diamond cubic Si (Fd-3m, no. 227), N_i, charge 0, spin 1/2, about Cs symmetry, nucleus: Si with 4 Si at 2.29 to 2.36 Å, 2.29 Å from the atom with the most spin, mean of 2 alike / PBEsol on HSE06 geometries (remark: the isotropic part lacks core polarization) / ²⁹Si isotropic hyperfine coupling constant: -12.9 MHz / anisotropic ²⁹Si hyperfine constant b (A∥ = a + 2b): -1.51 MHz
α-quartz SiO2 (P3221), interstitial Ir, charge +1, spin 1, about C2 symmetry, nucleus: Si with 4 O at 1.59 to 1.67 Å, 2.87 Å from the atom with the most spin, mean of 2 alike / PBEsol on HSE06 geometries (remark: the isotropic part lacks core polarization) / ²⁹Si isotropic hyperfine coupling constant: 1.57 MHz / anisotropic ²⁹Si hyperfine constant b (A∥ = a + 2b): -0.45 MHz